Simulation summary

Task: estimate the HSE06 defect energies in mass action result for a 4H-SiC crystal grown in hydrogen (10^−3 bar, 1400 °C, anion share 1) with Al incorporated at 10^17.9 cm⁻³ and then heat-treated at 1250 °C (remark: hydrogen from H2 or its compound with the anion, whichever gives it the lower chemical potential).
Answer: log₁₀(p/cm⁻³) 16.98 and supersaturation Δμ -0.745 eV

Task: estimate the HSE (33% exact exchange) defect energies in mass action result for SnS with 10^18.6 sodium dopant atoms per cubic centimetre, synthesized at 360 °C with the anion share set to 1.
Answer: log₁₀(p/cm⁻³) 18.70, compensating charge density (log10 of the value in cm⁻³) 12.33 and supersaturation Δμ -0.167 eV

Task: estimate the VASP (PBEsol) result for niobium-doped WS₂ with a dopant concentration of 10^20.7 cm⁻³, annealed at 675 °C after growth at 1100 °C, an anion share of 0.75 and a hydrogen partial pressure of 10^−4 bar (remark: hydrogen from H2 or its compound with the anion, whichever gives it the lower chemical potential).
Answer: log₁₀(p/cm⁻³) 20.70, acceptor depth 0.110 eV, log₁₀ of the solute saturation concentration in cm⁻³ 20.90 and supersaturation Δμ -0.162 eV